Formula & Space group & Case & Method & Remark & Result \\
\hline
V3CN2 & Ima2, No. 46 & in the unit cell of Ta3CN2 & DFT-PBEsol & - & density of electronic states g(E) within roughly 0.4 eV on either side of the Fermi level 0.442 states/eV per atom \\
Ti5MoN6 & P-3m1, No. 164 & - & DFT-r2SCAN & - & density of electronic states g(E) within roughly 0.4 eV on either side of the Fermi level 0.465 states/eV per atom \\
Co3InC & Pm-3m, No. 221 & - & PBEsol+SOC & - & density of electronic states g(E) within roughly 0.4 eV on either side of the Fermi level 0.902 states/eV per atom \\
SrCoO2 & P3121 & - & DFT-PBEsol & - & density of electronic states g(E) within roughly 0.4 eV on either side of the Fermi level 0.558 states/eV per atom; spin polarization near the Fermi level -82.53 %; max. Γ phonon freq. (computed cell) 610.0 cm⁻¹; largest atomic spin magnetic moment 2.274 Bohr magnetons \\
CuSiS3 & Pmma, No. 51 & - & TM & - & density of electronic states g(E) within roughly 0.4 eV on either side of the Fermi level 0.371 states/eV per atom \\
ZrAl2B6 & R-3m & - & DFT (LDA) & - & density of electronic states g(E) within roughly 0.4 eV on either side of the Fermi level 0.209 states/eV per atom; mixing energy relative to ZrB2 and AlB2 in the P6/mmm structure 108.4 meV per atom \\
SrMg2Cu2 & Fmmm & - & MS0 & - & density of electronic states g(E) within roughly 0.4 eV on either side of the Fermi level 0.496 states/eV per atom \\
Sr2Ni2InSn5 & Amm2, No. 38 & - & DFT-r2SCAN & - & density of electronic states g(E) within roughly 0.4 eV on either side of the Fermi level 0.356 states/eV per atom; max. Γ phonon freq. (computed cell) 222.5 cm⁻¹ \\
Y6InBiC2 & Fm-3m, No. 225 & - & DFT-PBEsol & - & density of electronic states g(E) within roughly 0.4 eV on either side of the Fermi level 0.436 states/eV per atom; G_VRH 63.22 GPa; isotropic Young's modulus in the Voigt–Reuss–Hill (VRH) scheme 152.0 GPa; C11 185.1 GPa; C12 34.88 GPa; C44 56.35 GPa \\
ordered Hf0.5Zr0.5As0.5P0.5 & R3m, No. 160 & - & optB86b-vdW & - & density of electronic states g(E) within roughly 0.4 eV on either side of the Fermi level 0.221 states/eV per atom \\
Ca3Sc2O7 & I4/mmm, No. 139 & - & optPBE-vdW & - & density of electronic states g(E) within roughly 0.4 eV on either side of the Fermi level 0.876 states/eV per atom \\
MgZnTe2 & P-31m & - & DFT (LDA) & - & density of electronic states g(E) within roughly 0.4 eV on either side of the Fermi level 0.278 states/eV per atom \\
LaMo5 & P4/mmm & - & SOGGA & - & density of electronic states g(E) within roughly 0.4 eV on either side of the Fermi level 0.999 states/eV per atom \\
Re2CoSn3 & Cmmm, No. 65 & - & vdW-DF-C09 & - & density of electronic states g(E) within roughly 0.4 eV on either side of the Fermi level 0.960 states/eV per atom \\
NbCoNiSi2 & F222, No. 22 & - & vdW-DF-C09 & - & density of electronic states g(E) within roughly 0.4 eV on either side of the Fermi level 0.650 states/eV per atom; spin polarization near the Fermi level 1.09 %; largest atomic spin magnetic moment 0.105 Bohr magnetons \\
ZrNbWN3 & P-3m1 & - & DFT-PBEsol & - & density of electronic states g(E) within roughly 0.4 eV on either side of the Fermi level 0.368 states/eV per atom; G_VRH 152.8 GPa; isotropic Young's modulus in the Voigt–Reuss–Hill (VRH) scheme 396.2 GPa; C11 571.7 GPa; C12 212.6 GPa; C13 193.0 GPa \\
Hf3ZrPb8 & Cm & - & vdW-DF-cx & - & density of electronic states g(E) within roughly 0.4 eV on either side of the Fermi level 0.462 states/eV per atom \\
Ba6In2ON & Fm-3m & - & TM & - & density of electronic states g(E) within roughly 0.4 eV on either side of the Fermi level 0.863 states/eV per atom \\
CaPt3Al2 & P6/mmm & - & DFT-HSE06 & doubtful & density of electronic states g(E) within roughly 0.4 eV on either side of the Fermi level 0.208 states/eV per atom \\
Pt9Cd2In & P-3m1, No. 164 & - & DFT-r2SCAN & - & density of electronic states g(E) within roughly 0.4 eV on either side of the Fermi level 0.786 states/eV per atom; max. Γ phonon freq. (computed cell) 185.4 cm⁻¹; mixing energy relative to Pt3In and Pt3Cd in the Pm-3m structure 3.606 meV per atom \\
BaScP & P4/nmm, No. 129 & - & DFT-PBEsol & - & density of electronic states g(E) within roughly 0.4 eV on either side of the Fermi level 1.042 states/eV per atom; max. Γ phonon freq. (computed cell) 318.7 cm⁻¹ \\
Ti4RuPtSi4 & C2/m, No. 12 & - & DFT-HSE06 & - & density of electronic states g(E) within roughly 0.4 eV on either side of the Fermi level 0.525 states/eV per atom; G_VRH 98.49 GPa; isotropic Young's modulus in the Voigt–Reuss–Hill (VRH) scheme 251.4 GPa; max. Γ phonon freq. (computed cell) 513.5 cm⁻¹; mixing energy relative to Ti2RuSi2 and Ti2PtSi2 in the Immm structure 5.897 meV per atom; Poisson's ratio (Voigt–Reuss–Hill average) 0.276 \\
ordered TaTe0.25Se1.75 & P3m1, No. 156 & - & DFT-r2SCAN & - & density of electronic states g(E) within roughly 0.4 eV on either side of the Fermi level 0.486 states/eV per atom \\
Zr2TaRu6Al3 & Cmmm & on the lattice of Zr2TaRu6In3 & r2SCAN+SOC & - & density of electronic states g(E) within roughly 0.4 eV on either side of the Fermi level 0.480 states/eV per atom \\